Crystal	Space group	System	experimental value	Functional	ΔE_f [eV/atom]
FeRhPtCu	#99	-	-	r2SCAN	-0.22
ScP2	#12	-	-	r2SCAN	-0.89
GdTiN2	#166	-	-	PBE	-1.53
KBaSeF	#129	-	-	HSE06	-2.41
Ti2Co3IrBe2	#224	-	-	r2SCAN	-0.46
Cs2HfF6	#164	-	-	PBEsol	-3.45
TlCrO2	#166	-	-	r²SCAN+U	-1.64
ThPtC6	#164	-	-	r2SCAN	-0.23
V2MoO6	#12	-	-	r2SCAN	-2.45
Hf3GeN	#63	-	-	r²SCAN+rVV10	-1.27
NaTaWO6	#143	spin polarisation off	-	r2SCAN	-2.59
Cr4Re2B3	#140	-	-	r2SCAN	-0.26
CsGaCl4	#114	-	-	PBE	-1.58
KBaScH6	#187	spin polarisation off	-	r2SCAN	-0.49
tetragonal WO3	#130	-	WO3 (P21/c): formation enthalpy -200 kcal/mol	r²SCAN+rVV10	-2.32
RbKPdS6	#12	-	-	r²SCAN+rVV10	-0.63
Sr2FeRuO6	#87	-	-	PBE	-1.90
LiCaNi4	#216	-	-	r2SCAN	-0.08
Sr9FeO10	#47	-	-	r²SCAN+U	-2.90
AgBiP2Se6	#146	-	-	optB86b-vdW	-0.16
zircon-type NdVO4	-	-	-	r²SCAN+rVV10	-3.29
LiVCl3	#63	-	-	PBE	-1.36
PCl3	#62	-	-	r²SCAN+D4	-0.85
LiMgP	P-43m	-	-	LAK	-0.86
NiPtAl	P-3m1	-	-	r2SCAN	-0.70
Mg3Au	#82	-	-	r2SCAN	-0.40
NaPtAs	#176	-	-	r2SCAN	-0.56
SCl8	P1	-	-	rev-vdW-DF2	-0.26
Y5Mg7Ga4Si2	#25	-	-	r2SCAN	-0.53
MnWO4	#63	-	MnWO4 (monoclinic, P2/c): formation enthalpy -1305 kJ/mol (298 K)	r²SCAN+U	-2.18
Be3Se2S	#36	-	-	HSEsol	-1.04
SrCoN	#57	-	-	r2SCAN	-0.60